compound & symmetry & case & theory & remark & result \\
\hline
RhSeF & C2/m, no. 12 & at 300 K & r²SCAN+rVV10 & - & κ-weighted median phonon group velocity for transport along the most conductive direction 2.1 km/s; median lifetime of heat-carrying phonons along the direction of highest thermal conductivity 14 ps \\
AgHgCl4 & P21/c, no. 14 & - & r²SCAN+rVV10 & without LO-TO splitting & ω_max(Γ) 333 cm⁻¹ \\